Computed values

B2GP-PLYP-D3(BJ)//ωB97X-D3(BJ) gives the gas-phase dissociative ionization e⁻ + Mg(EtCp) → Mg⁺ + EtCp + 2 e⁻ (remark: not checked against measurements) a reaction threshold energy from thermochemistry at 0 K of 9.44 eV.
r²SCAN-D4//ωB97X-D3(BJ) predicts that the gas-phase dissociative ionization e⁻ + W(O)Me → WMe + O⁺ + 2 e⁻ (remark: not checked against measurements) has a reaction threshold energy from thermochemistry at 0 K of 21.07 eV.
r²SCAN-D4//ωB97X-D3(BJ) gives the electron-impact fragmentation of RhH(PF3)2 gas into the positive ion RhH(PF3)⁺ and the negative ion PF3⁻ (remark: not checked against measurements) a reaction threshold energy from thermochemistry at 0 K of 9.81 eV.
B2GP-PLYP-D3(BJ)//ωB97X-D3(BJ) predicts that the gas-phase DI channel e⁻ + SeF4 → 2e⁻ + SeF3⁺ + F (remark: not checked against measurements) has a reaction threshold energy from thermochemistry at 0 K of 12.59 eV.
PBE0-D3(BJ)//ωB97X-D3(BJ) predicts that the dissociative (e,2e) ionization of gas-phase Mo(CO)(NO) to CO⁺ and neutral Mo(NO) (remark: not checked against measurements; a ground state's spin is unsure) has a reaction threshold energy from thermochemistry at 0 K of 15.24 eV.
CCSD(T)//ωB97X-D3(BJ) gives dissociative electron attachment to gas-phase ReOF3 yielding ReF3⁻ + O (remark: not checked against measurements) a reaction threshold energy from thermochemistry at 0 K of 4.23 eV.
r²SCAN-D4//ωB97X-D3(BJ) predicts that the gas-phase ion-pair formation e⁻ + CF3C≡CH → CF3CC⁺ (rearranged) + H⁻ + e⁻ (parent molecule: 3,3,3-trifluoropropyne) (remark: not checked against measurements) has a reaction threshold energy from thermochemistry at 0 K of 15.02 eV.
CCSD(T)//ωB97X-D3(BJ) gives the gas-phase electron-impact dissociative ionization GeN + e⁻ → N⁺ + Ge + 2e⁻ (parent molecule: germanium mononitride) (remark: not checked against measurements; an atom's spin-orbit lowering may be too small) a reaction threshold energy from thermochemistry at 0 K of 17.93 eV.
r²SCAN-D4//ωB97X-D3(BJ) gives the gas-phase dissociative ionization e⁻ + CH2NH2 → CH2=NH + H⁺ + 2 e⁻ (parent molecule: aminomethyl radical) (remark: not checked against measurements) a reaction threshold energy from thermochemistry at 0 K of 15.40 eV.
PBE0-D3(BJ)//ωB97X-D3(BJ) gives the gas-phase dissociative ionization e⁻ + Nb(NtBu)Br → NbBr + NtBu⁺ (rearranged) + 2 e⁻ (remark: not checked against measurements) a reaction threshold energy from thermochemistry at 0 K of 11.19 eV.
B2GP-PLYP-D3(BJ)//ωB97X-D3(BJ) gives the gas-phase dissociative ionization e⁻ + BMe2(AsH3) → BMe(AsH3) + CH3⁺ + 2 e⁻ (remark: not checked against measurements; a ground state's spin is unsure; the neutral has a lower form) a reaction threshold energy from thermochemistry at 0 K of 13.40 eV.
B2GP-PLYP-D3(BJ)//ωB97X-D3(BJ) predicts that the gas-phase ion-pair formation e⁻ + Ni(MeCp)(allyl) → Ni(allyl)⁺ + MeCp⁻ + e⁻ (remark: not checked against measurements) has a reaction threshold energy from thermochemistry at 0 K of 8.94 eV.
B2GP-PLYP-D3(BJ)//ωB97X-D3(BJ) predicts that the gas-phase dissociative electron attachment e⁻ + SnMeBr → SnBr⁻ + CH3 (remark: not checked against measurements) has a reaction threshold energy from thermochemistry at 0 K of 0.94 eV.
PBE0-D3(BJ)//ωB97X-D3(BJ) gives the gas-phase dissociative electron attachment e⁻ + SnH3Me → SnH3 + CH3⁻ (remark: not checked against measurements) a reaction threshold energy from thermochemistry at 0 K of 2.91 eV.
B2GP-PLYP-D3(BJ)//ωB97X-D3(BJ) predicts that the gas-phase dissociative electron attachment e⁻ + PH2(NEt2) → PH2 + NEt2⁻ (remark: not checked against measurements) has a reaction threshold energy from thermochemistry at 0 K of 2.04 eV.
PBE0-D3(BJ)//ωB97X-D3(BJ) gives the gas-phase dissociative electron attachment e⁻ + Ta(NtBu)(NH2)3 → Ta(NH2)3 + NtBu⁻ (remark: not checked against measurements) a reaction threshold energy from thermochemistry at 0 K of 5.90 eV.
r²SCAN-D4//ωB97X-D3(BJ) predicts that the gas-phase dissociative ionization e⁻ + Hf(OMe)4(AsH3) → Hf(OMe)4⁺ + AsH3 + 2 e⁻ (remark: not checked against measurements) has a reaction threshold energy from thermochemistry at 0 K of 8.82 eV.
ωB97M-V//ωB97X-D3(BJ) gives dissociative electron attachment to gas-phase IrO2I2 yielding IrOI2⁻ + O (remark: not checked against measurements; unsure, as CCSD(T) disagrees) a reaction threshold energy from thermochemistry at 0 K of 0.20 eV.
B2GP-PLYP-D3(BJ)//ωB97X-D3(BJ) predicts that the gas-phase DEA reaction POF2 + e⁻ → PF2 + O⁻ (remark: not checked against measurements) has a reaction threshold energy from thermochemistry at 0 K of 3.68 eV.
PBE0-D3(BJ)//ωB97X-D3(BJ) predicts that the gas-phase dissociative electron attachment e⁻ + EtSH → CH3CHSH⁻ + H (parent molecule: ethanethiol) (remark: not checked against measurements) has a reaction threshold energy from thermochemistry at 0 K of 3.39 eV.
PBE0-D3(BJ)//ωB97X-D3(BJ) predicts that the gas-phase dissociative ionization e⁻ + GaMe2(vinyl) → GaMe(vinyl)⁺ + CH3 + 2 e⁻ (remark: not checked against measurements) has a reaction threshold energy from thermochemistry at 0 K of 9.12 eV.
r²SCAN-D4//ωB97X-D3(BJ) predicts that the gas-phase dissociative ionization e⁻ + AlMe2(OSiMe3) → AlMe(OSiMe3) + CH3⁺ + 2 e⁻ (remark: not checked against measurements) has a reaction threshold energy from thermochemistry at 0 K of 13.40 eV.
B2GP-PLYP-D3(BJ)//ωB97X-D3(BJ) predicts that the gas-phase dissociative ionization e⁻ + OEt → C2H5⁺ + O + 2 e⁻ (parent molecule: ethoxyl radical) (remark: not checked against measurements; a structure keeps a stray imaginary mode) has a reaction threshold energy from thermochemistry at 0 K of 11.92 eV.
ωB97M-V//ωB97X-D3(BJ) predicts that the gas-phase dissociative ionization e⁻ + Ir(C5Me5)(CO)2 → Ir(CO)2 + C5Me5⁺ + 2 e⁻ (remark: not checked against measurements) has a reaction threshold energy from thermochemistry at 0 K of 10.91 eV.
B2GP-PLYP-D3(BJ)//ωB97X-D3(BJ) gives the gas-phase dissociative electron attachment e⁻ + AsEt → As⁻ + C2H5 (remark: not checked against measurements) a reaction threshold energy from thermochemistry at 0 K of 1.49 eV.
B2GP-PLYP-D3(BJ)//ωB97X-D3(BJ) gives the gas-phase dissociative ionization e⁻ + AsH2(NHtBu) → AsH(NHtBu) + H⁺ + 2 e⁻ (remark: not checked against measurements) a reaction threshold energy from thermochemistry at 0 K of 16.33 eV.
ωB97M-V//ωB97X-D3(BJ) predicts that the gas-phase ion-pair formation e⁻ + CClBrI2 → CClI2⁺ + Br⁻ + e⁻ (remark: not checked against measurements) has a reaction threshold energy from thermochemistry at 0 K of 6.57 eV.
ωB97M-V//ωB97X-D3(BJ) gives the gas-phase dissociative ionization e⁻ + 4-CF3C6H4NH2 → C7H4F3 (SMILES FC(F)(F)c1cc[c]cc1) + NH2⁺ + 2 e⁻ (parent molecule: 4-(trifluoromethyl)aniline) a reaction threshold energy from thermochemistry at 0 K of 15.70 eV.
B2GP-PLYP-D3(BJ)//ωB97X-D3(BJ) predicts that the gas-phase dissociative ionization e⁻ + AsH2(NH2) → AsH(NH2)⁺ + H + 2 e⁻ (remark: not checked against measurements) has a reaction threshold energy from thermochemistry at 0 K of 10.14 eV.
PBE0-D3(BJ)//ωB97X-D3(BJ) predicts that the gas-phase DEA reaction NbOF + e⁻ → NbO + F⁻ (remark: not checked against measurements) has a reaction threshold energy from thermochemistry at 0 K of 2.41 eV.
r²SCAN-D4//ωB97X-D3(BJ) predicts that the gas-phase ion-pair formation e⁻ + Nb(NH2)4 → Nb(NH2)3⁺ + NH2⁻ + e⁻ (remark: not checked against measurements) has a reaction threshold energy from thermochemistry at 0 K of 8.91 eV.
B2GP-PLYP-D3(BJ)//ωB97X-D3(BJ) gives dissociative electron attachment to gas-phase Ge(OH) giving Ge⁻ + OH (remark: not checked against measurements) a reaction threshold energy from thermochemistry at 0 K of 3.07 eV.